Computed values

| compound | symmetry | case | method | result |
|---|---|---|---|---|
| YScIrZn | F-43m | - | PET-OMAD-S (machine-learned potential) | mean atomic volume 18.6 A^3/atom |
| Y5Si3 | P63/mcm | - | PBEsol | average DOS within approximately ±0.4 eV of the Fermi level 0.679 states/eV per atom |
| rhombohedral Zr$_4$NbC$_2$N$_3$ | R3m | - | r²SCAN+SOC | average DOS within approximately ±0.4 eV of the Fermi level 0.261 states/eV per atom |
| trigonal AcHgO$_6$I | P312 | neutral F$_{i}$, 27-atom simulation cell | B1WC | calculated width of the largest electronic gap close to E$_F$ 2.521 eV; calculated ε(lowest unoccupied) − ε(highest occupied) 0.000 eV |